C on Si's site near the interface of SiO2 on 4H-SiC(11-20), 2.3 Å into the 4H-SiC from interface 1, at a site bonded to 4 C by DFT-HSE06 (remark: one site in one model) → M_tot (spin) for charge state 0 0.00 μB, d_min of the C atom (bond to C, q = 0) 1.617 angstrom, net atomic charge on the C atom from IAO population analysis, charge state 0 0.09 e